amorphous In-Ga-Zn oxide (In:Ga:Zn = 3:2:1), O atom (neighbours In at 2.04 Å (which has 6 O), In at 2.07 Å (5 O), In at 2.12 Å (6 O); 2.58 Å from the defect) at an O vacancy (charge 0; the missing O was bonded to 3 In and 1 Ga; nearest metals Ga at 1.6 Å, In at 2.0 Å, In at 2.6 Å, In at 2.6 Å and In at 3.6 Å) by r2SCAN ΔSCF (remark: not checked against measurements; a learned potential made the glass) -> core-level O 1s binding-energy shift (relative to its element's mean in the defect-free film) -0.24 eV
amorphous indium-zinc oxide (1:1 In:Zn), O atom (neighbours Zn at 1.94 Å (which has 4 O), Zn at 1.98 Å (5 O), In at 2.11 Å (5 O), In at 2.21 Å (6 O)), defect-free, quenched sample 6 by LAK ΔSCF on r2SCAN geometries (remark: not checked against measurements; a learned potential made the glass) -> core-level O 1s binding-energy shift (relative to its element's mean in the defect-free film) 0.22 eV
beta-Ga2O3 (C2/m), Se on O's site, on the O site with 3 Ga neighbours at a mean 1.91 Å, net spin 1 μB at charge +3 and 0 μB at charge +2 by hybrid DFT (HSE06) (remark: one charge is never the lowest (negative U); such values missed their lab check) -> relaxation energy (charge +3, from the geometry of charge +2) 1.04 eV, Huang Rhys factor (charge +3, from the geometry of charge +2) 35, effective phonon energy (charge +3, along the +3/+2 configuration coordinate) 24 meV, relaxation energy (charge +2, from the geometry of charge +3) 1.26 eV, Huang Rhys factor (charge +2, from the geometry of charge +3) 39, effective phonon energy (charge +2, along the +3/+2 configuration coordinate) 27 meV
ligand-exchange equilibrium [WO(C6H4O2)(C6H5O2)(OH)] + C6H6O2 ⇌ [WO(C6H4O2)(C6H5O2)2] + H2O in water, ligand, in any protonation state: catecholate by PBE0-D3(BJ)/SMD//B3LYP-D4 with 12 explicit outer waters (remark: not checked against measurements, and ωB97M-V/SMD's mean absolute error on binding constants is 2.5 log units) -> log10 of the equilibrium constant at 25 °C -4.6
hafnium zirconate (Pc, No. 7), (W_Hf–Al_Zr) defect complex, polar orthorhombic phase, Hf and Zr in alternate (001) planes, charge -3, spin 1, about C1 symmetry, nucleus: Zr with 7 O at 2.06 to 2.45 Å and 1 W at 2.77 Å, 2.77 Å from the atom with the most spin by hybrid DFT (HSE06) -> net spin on the atom (in its Voronoi cell) -0.093 electrons, net s spin on the atom (in its PAW sphere) -0.012 electrons, net p spin on the atom (in its PAW sphere) -0.001 electrons, net d spin on the atom (in its PAW sphere) -0.070 electrons, net f spin on the atom (in its PAW sphere) 0.001 electrons
amorphous phase of In-Ga-Zn-O with 1:1:2 cation stoichiometry, O atom (neighbours Ga at 1.89 Å (which has 5 O), Zn at 2.05 Å (4 O), Zn at 2.15 Å (4 O), In at 2.16 Å (5 O)), defect-free, quenched sample 5, 1 eV broadening, energy scale calibrated to ZnO's measured peak by LAK with a full core hole on r2SCAN geometries (remark: not checked against measurements; a learned potential made the glass) -> peak cross-section of the O K-edge absorption (1st of 2 peaks) 1.16 Mb, peak cross-section of the O K-edge absorption (2nd of 2 peaks) 0.62 Mb
Ge4SeS3 (P-1), interstitial Cr, an ordered alloy, with the pure elements as reservoirs by hybrid DFT (HSE06) (remark: a lower state may be missing; a hybrid suits this metal reservoir poorly; not checked against measurements) -> formation energy with Fermi level in mid gap 0.77 eV, most stable charge with Fermi level in mid gap 1 e, formation energy with Fermi level at valence band top (charge +3) -0.82 eV, formation energy with Fermi level at valence band top (charge +2) -0.64 eV, formation energy with Fermi level at valence band top (charge +1) -0.04 eV, formation energy with Fermi level at valence band top (charge 0) 1.16 eV
Zn2SnO4 (P4122) with W/(W+Sn) = 6.25% (7.7×10²⁰ cm⁻³), periodic array of neutral dopants, at the undoped r2SCAN lattice, no spin-orbit coupling by LAK on r2SCAN geometries (remark: the same calculation in HSE06 missed its lab check; dopant states pin the Fermi level, so the carrier count is an estimate) -> optical effective mass along c (undoped host with as many electrons in rigid bands) 0.384 m_e, optical effective mass perpendicular to c (undoped host with as many electrons in rigid bands) 0.379 m_e
amorphous phase of In-Ga-Zn-O with 2:3:1 cation stoichiometry, Ga atom (with a share of the trapped electrons; neighbours O at 1.86, 1.90 and 1.91 Å; nearest metal In at 2.61 Å; 1.95 Å from the defect) at an O vacancy with one H 4.2 Å away (charge -1; as H on metal; the missing O was bonded to 2 In and 2 Ga; the metals nearest to the vacant site are In at 1.6 Å, Zn at 1.8 Å, Ga at 1.9 Å, Ga at 3.1 Å and Ga at 3.6 Å) by HSE06 ΔSCF on r2SCAN geometries (remark: not checked against measurements; a learned potential made the glass; it may ionize in a larger cell; metals trap two of the electrons, and in HSE06 such forms are almost never as stable as charge +1; without the cell's charged background, about 0.2 eV higher per unit of positive charge) -> core-level Ga 2p binding-energy shift (relative to its element's mean in the defect-free film) -0.75 eV
bixbyite diindium trioxide, (v_In–Ga_In) defect complex, on the In site with 6 O neighbours at a mean 2.19 Å and the In site with 6 O neighbours at a mean 2.19 Å, net spin 0 μB at charge -1 and 1 μB at charge -2, in a metastable form at charge -1 by hybrid DFT (HSE06) (remark: a lower electronic state was found; one charge is never the lowest (negative U); one vibration describes it poorly; from an extrapolated curve; such barriers missed their lab check, and real ones can be far lower) -> Marcus capture barrier (electron capture at charge -1) 0.61 eV
gallium mononitride (P6_3mc, No. 186), Se_N at an a-type edge threading dislocation, Burgers vector 1/3⟨11-20⟩, line along [0001], glide plane (1-100), core structure: 8 ring, one defect per 10.4 Å of line by DFT (r2SCAN) -> distance from Se to its nearest atom (at the core, charge +1) 2.39 Å, Löwdin charge of Se (at the core, charge +1) 0.04 e, distance of its best site from the core's centre (charge +1) 2.2 Å, excess Voronoi volume of its best site in the clean core (charge +1) 10.5 %
aqueous GeH2(SiH3)-SiH3 + OH⁻ reaction (Ge–Si cleavage, SiGe cluster model), 4 further explicit waters, etchant at 1 mol/L, direct path with no adduct by r2SCAN-D4/SMD//B3LYP-D4 (remark: this method missed its lab check; no saddle was found, so a constrained structure stands in for it) -> Gibbs energy of the first transition state relative to the separated reactants (Ge-O forms, Ge-Si breaks and H transfer, 25 °C) 126.5 kJ/mol
PH3 adsorbed on chlorinated α-Al2O3(0001), with 5.1 terminal Cl and 5.1 bridging OH per nm², coverage 0.73 per nm², intact by r2SCAN+rVV10 -> shortest nonbonded distance from adsorbate P to surface H 2.28 Å, largest change in P-H bond length on adsorption -0.013 Å
tetragonal (P42/nmc) HfO2 with Al on 3.12% of the cation sites and H on 1.56% of the anion sites, stress-free, one quasi-random Hf31AlO63H cell by DFT (r2SCAN) (remark: the same calculation in r2SCAN+rVV10 missed its lab check; the tetragonal cell is distorted, and is tetragonal only on average) -> energy relative to the polar Pca21 phase 54.4 meV per formula unit
monoclinic zirconium(IV) oxide, (H_i–Si_Zr) defect complex, charge 0, spin 1/2, about C1 symmetry, nucleus: O with 1 H at 1.00 Å and 3 Zr at 2.17 to 2.26 Å, 2.92 Å from the atom with the most spin by PBEsol on HSE06 geometries (remark: this charge is never the stable one) -> isotropic ¹⁷O hyperfine coupling a -61.2 MHz, axial ¹⁷O hyperfine coupling b (A∥ = a + 2b) -13.1 MHz, quadrupole coupling eQVzz/h of ¹⁷O -5.20 MHz, net spin on the atom (in its Voronoi cell) 0.075 electrons
gaseous Ir(allyl)2, name: bis(allyl)iridium by G0W0@ωB97X-D3(BJ)//ωB97X-D3(BJ) (remark: not checked against measurements) -> binding energy of occupied level 13 (counted from the highest, with levels of like energy grouped) 13.3 eV, binding energy of occupied level 14 (counted from the highest, with levels of like energy grouped) 14.1 eV, binding energy of occupied level 15 (counted from the highest, with levels of like energy grouped) 14.7 eV, binding energy of occupied level 16 (counted from the highest, with levels of like energy grouped) 16.3 eV, binding energy of occupied level 17 (counted from the highest, with levels of like energy grouped) 18.6 eV, binding energy of occupied level 18 (counted from the highest, with levels of like energy grouped) 21.6 eV